First-principles data

HSE run on CuZnGe₂O₆ (space group C2/c) finished: largest sphere-integrated Cu moment magnitude = 0.78 μ_B